Simulation summary

Within DFT-r2SCAN, an O atom (bonded to 3 In and 1 Ga; 3.85 Å from the defect) at an O vacancy holding two H (charge +2; as one H on metal and a hydroxyl; the missing O was bonded to 1 In, 1 Ga and 2 Zn; nearest metals Ga at 1.8 Å, In at 2.1 Å, Zn at 2.4 Å, Zn at 2.5 Å and In at 3.5 Å) in amorphous InGaZnO$_{4}$ cooled from the melt at 270 K/ps (remark: not checked against measurements; a learned potential made the glass; without the cell's charged background, about 0.2 eV higher per unit of positive charge; with the core hole its sign may differ) is found to have an initial-state O 1s core-level binding energy shift relative to the O average in the defect-free film of 0.53 eV and an O 1s binding energy shift in the initial-state approximation, relative to the same atom without the defect of 0.23 eV.

An O atom (bonded to 3 Ga; to 4 Ga without the defect; 2.48 Å from the defect) at interstitial H (charge -1; as a hydroxyl; nearest metals Ga at 2.5 Å, Ga at 2.6 Å, Ga at 2.6 Å, Ga at 2.7 Å and Ga at 2.8 Å) in gallium zinc oxide (amorphous, 5 Ga per 1 Zn) was studied in DFT-r2SCAN (remark: not checked against measurements; a learned potential made the glass; metals trap two of the electrons, and in HSE06 such forms are almost never as stable as charge +1; without the cell's charged background, about 0.2 eV higher per unit of positive charge; with the core hole its sign may differ), where its initial-state O 1s core-level binding energy shift relative to the O average in the defect-free film equals 0.04 eV and its O 1s binding energy shift in the initial-state approximation, relative to the same atom without the defect equals 0.00 eV.

An O atom (bonded to 1 In, 1 Ga and 1 Zn; 2.78 Å from the defect) at an O vacancy holding one H (charge +1; as H on metal; the missing O was bonded to 1 In, 1 Ga and 1 Zn; nearest metals Ga at 2.0 Å, Zn at 2.3 Å, In at 2.7 Å, Zn at 3.3 Å and Zn at 3.5 Å) in amorphous InGaZnO_x (In/Ga/Zn molar ratio 1/3/6) was studied in DFT-r2SCAN (remark: not checked against measurements; a learned potential made the glass; includes a lasting rearrangement of the glass; without the cell's charged background, about 0.2 eV higher per unit of positive charge; with the core hole its sign may differ), where its initial-state O 1s core-level binding energy shift relative to the O average in the defect-free film equals -0.40 eV and its O 1s binding energy shift in the initial-state approximation, relative to the same atom without the defect equals 0.12 eV.

Within DFT-r2SCAN, an O atom (bonded to 4 In; 3.49 Å from the defect) at interstitial H (charge -1; as H on metal; nearest metals In at 1.8 Å, Zn at 2.3 Å, Zn at 2.6 Å, Zn at 2.7 Å and In at 3.2 Å) in indium zinc oxide (amorphous, 1 In per 1 Zn) (remark: not checked against measurements; a learned potential made the glass; usually not the lowest form at this charge; without the cell's charged background, about 0.2 eV higher per unit of positive charge; with the core hole its sign may differ) is found to have an initial-state O 1s core-level binding energy shift relative to the O average in the defect-free film of -0.04 eV and an O 1s binding energy shift in the initial-state approximation, relative to the same atom without the defect of -0.09 eV.

Within DFT-r2SCAN, an O atom (bonded to 2 In and 1 Ga; 3.34 Å from the defect) at interstitial H (charge -1; as a hydroxyl; nearest metals Ga at 2.4 Å, In at 2.5 Å, Ga at 3.0 Å, In at 3.3 Å and Ga at 3.3 Å) in amorphous InGaZnO_x (In/Ga/Zn molar ratio 1/2/1) (remark: not checked against measurements; a learned potential made the glass; metals trap two of the electrons, and in HSE06 such forms are almost never as stable as charge +1; includes a lasting rearrangement of the glass; without the cell's charged background, about 0.2 eV higher per unit of positive charge; with the core hole its sign may differ) is found to have an initial-state O 1s core-level binding energy shift relative to the O average in the defect-free film of 0.05 eV and an O 1s binding energy shift in the initial-state approximation, relative to the same atom without the defect of -0.12 eV.

Within DFT-r2SCAN, an O atom (bonded to 2 In, 1 Ga and 1 Zn; 2.97 Å from the defect) at an O vacancy holding two H (charge +2; as one H on metal and a hydroxyl; the missing O was bonded to 1 In and 3 Zn; nearest metals Zn at 1.8 Å, In at 2.0 Å, Zn at 2.4 Å, Zn at 2.4 Å and In at 3.6 Å) in amorphous InGaZnO_x (In/Ga/Zn molar ratio 5/1/6) (remark: not checked against measurements; a learned potential made the glass; includes a lasting rearrangement of the glass; without the cell's charged background, about 0.2 eV higher per unit of positive charge; with the core hole its sign may differ) is found to have an initial-state O 1s core-level binding energy shift relative to the O average in the defect-free film of 0.24 eV and an O 1s binding energy shift in the initial-state approximation, relative to the same atom without the defect of 0.06 eV.

Within DFT-r2SCAN, an O atom (bonded to 3 In; 3.33 Å from the defect) at an O vacancy (charge +2; the missing O was bonded to 1 In, 1 Ga and 2 Zn; nearest metals Zn at 2.4 Å, In at 2.4 Å, Zn at 2.6 Å, Ga at 2.8 Å and Ga at 3.6 Å) in amorphous InGaZnO_x (In/Ga/Zn molar ratio 1/1/2) (remark: not checked against measurements; a learned potential made the glass; includes a lasting rearrangement of the glass; without the cell's charged background, about 0.2 eV higher per unit of positive charge; with the core hole its sign may differ) is found to have an initial-state O 1s core-level binding energy shift relative to the O average in the defect-free film of -0.21 eV and an O 1s binding energy shift in the initial-state approximation, relative to the same atom without the defect of 0.06 eV.

An O atom (bonded to 1 In and 2 Ga; 2.62 Å from the defect) at an O vacancy (charge 0; the missing O was bonded to 3 Ga; nearest metals Ga at 1.5 Å, Ga at 1.7 Å, Ga at 2.5 Å, In at 3.0 Å and Ga at 3.3 Å) in indium gallium oxide (amorphous, 1 In per 1 Ga) was studied in DFT-r2SCAN (remark: not checked against measurements; a learned potential made the glass; with the core hole its sign may differ), where its initial-state O 1s core-level binding energy shift relative to the O average in the defect-free film equals -0.03 eV and its O 1s binding energy shift in the initial-state approximation, relative to the same atom without the defect equals -0.19 eV.

An O atom (bonded to 3 In; 2.48 Å from the defect) at interstitial H (charge -1; as H on metal; nearest metals In at 2.0 Å, In at 2.0 Å, In at 2.5 Å, In at 3.0 Å and Zn at 3.1 Å) in amorphous InGaZnO_x (In/Ga/Zn molar ratio 10/1/1) was studied in DFT-r2SCAN (remark: not checked against measurements; a learned potential made the glass; usually not the lowest form at this charge; without the cell's charged background, about 0.2 eV higher per unit of positive charge; with the core hole its sign may differ), where its initial-state O 1s core-level binding energy shift relative to the O average in the defect-free film equals -0.32 eV and its O 1s binding energy shift in the initial-state approximation, relative to the same atom without the defect equals -0.34 eV.

An O atom (bonded to 1 In and 3 Zn; 3.02 Å from the defect) at an O vacancy holding two H (charge +2; as one H on metal and a hydroxyl; the missing O was bonded to 2 In and 2 Zn; nearest metals Zn at 1.8 Å, Zn at 2.3 Å, In at 2.5 Å, In at 2.6 Å and Zn at 2.8 Å) in indium zinc oxide (amorphous, 1 In per 3 Zn) was studied in DFT-r2SCAN (remark: not checked against measurements; a learned potential made the glass; without the cell's charged background, about 0.2 eV higher per unit of positive charge; with the core hole its sign may differ), where its initial-state O 1s core-level binding energy shift relative to the O average in the defect-free film equals 0.00 eV and its O 1s binding energy shift in the initial-state approximation, relative to the same atom without the defect equals 0.18 eV.

Within DFT-r2SCAN, an O atom (bonded to 1 Ga and 2 Zn; 3.65 Å from the defect) at interstitial H (charge -1; as H on metal; nearest metals Zn at 1.6 Å, Zn at 1.7 Å, In at 2.6 Å, Ga at 2.9 Å and Zn at 3.2 Å) in amorphous InGaZnO_x (In/Ga/Zn molar ratio 2/1/1) (remark: not checked against measurements; a learned potential made the glass; usually not the lowest form at this charge; includes a lasting rearrangement of the glass; without the cell's charged background, about 0.2 eV higher per unit of positive charge; with the core hole its sign may differ) is found to have an initial-state O 1s core-level binding energy shift relative to the O average in the defect-free film of -0.19 eV and an O 1s binding energy shift in the initial-state approximation, relative to the same atom without the defect of -0.13 eV.

An O atom (bonded to 1 In and 2 Ga; to 2 In and 2 Ga without the defect; 3.11 Å from the defect) at an O vacancy (charge +2; the missing O was bonded to 4 In; nearest metals In at 2.0 Å, In at 2.2 Å, In at 2.5 Å, Ga at 3.2 Å and In at 3.5 Å) in amorphous In-Ga oxide (In:Ga = 1:2) was studied in DFT-r2SCAN (remark: not checked against measurements; a learned potential made the glass; includes a lasting rearrangement of the glass; without the cell's charged background, about 0.2 eV higher per unit of positive charge; with the core hole its sign may differ), where its initial-state O 1s core-level binding energy shift relative to the O average in the defect-free film equals 0.18 eV and its O 1s binding energy shift in the initial-state approximation, relative to the same atom without the defect equals -0.16 eV.

Within DFT-r2SCAN, an O atom (bonded to 2 Ga and 2 Zn; 2.64 Å from the defect) at an O vacancy holding one H (charge -1; as H on metal; the missing O was bonded to 1 In and 2 Ga; nearest metals Ga at 2.0 Å, In at 2.1 Å, Ga at 2.2 Å, Ga at 2.6 Å and Ga at 3.4 Å) in amorphous In-Ga-Zn oxide (In:Ga:Zn = 2:3:1) (remark: not checked against measurements; a learned potential made the glass; it may ionize in a larger cell; metals trap two of the electrons, and in HSE06 such forms are almost never as stable as charge +1; without the cell's charged background, about 0.2 eV higher per unit of positive charge; with the core hole its sign may differ) is found to have an initial-state O 1s core-level binding energy shift relative to the O average in the defect-free film of 0.21 eV and an O 1s binding energy shift in the initial-state approximation, relative to the same atom without the defect of 0.12 eV.

Within DFT-r2SCAN, an O atom (of a hydroxyl; neighbours Ga at 1.97 Å (which has 5 O), Ga at 2.03 Å (5 O); H at 0.976 Å; 0.98 Å from the defect) at interstitial H (charge +1; as a hydroxyl; nearest metals Ga at 2.5 Å, Ga at 2.5 Å, Ga at 2.7 Å, Ga at 2.7 Å and Ga at 2.8 Å) in amorphous InGaZnO_x (In/Ga/Zn molar ratio 1/4/1) (remark: not checked against measurements; a learned potential made the glass; without the cell's charged background, about 0.2 eV higher per unit of positive charge; with the core hole its sign may differ) is found to have an initial-state O 1s core-level binding energy shift relative to the O average in the defect-free film of 0.95 eV and an O 1s binding energy shift in the initial-state approximation, relative to the same atom without the defect of 1.72 eV.

Within DFT-r2SCAN, an O atom (bonded to 2 Ga and 1 Zn; 3.13 Å from the defect) at an O vacancy (charge +2; the missing O was bonded to 1 Ga and 3 Zn; nearest metals Zn at 2.0 Å, Zn at 2.3 Å, Zn at 2.5 Å, Ga at 3.2 Å and Ga at 3.2 Å) in amorphous Ga-Zn oxide (Ga:Zn = 1:1) (remark: not checked against measurements; a learned potential made the glass; includes a lasting rearrangement of the glass; without the cell's charged background, about 0.2 eV higher per unit of positive charge; with the core hole its sign may differ) is found to have an initial-state O 1s core-level binding energy shift relative to the O average in the defect-free film of -0.01 eV and an O 1s binding energy shift in the initial-state approximation, relative to the same atom without the defect of 0.27 eV.

An O atom (bonded to 1 Ga and 2 Zn; 3.71 Å from the defect) at an O vacancy (charge 0; the missing O was bonded to 4 Zn; nearest metals Zn at 1.5 Å, Zn at 1.6 Å, Zn at 2.3 Å, Zn at 2.4 Å and Zn at 3.6 Å) in amorphous Ga-Zn oxide (Ga:Zn = 1:5) was studied in DFT-r2SCAN (remark: not checked against measurements; a learned potential made the glass; with the core hole its sign may differ), where its initial-state O 1s core-level binding energy shift relative to the O average in the defect-free film equals -0.38 eV and its O 1s binding energy shift in the initial-state approximation, relative to the same atom without the defect equals -0.03 eV.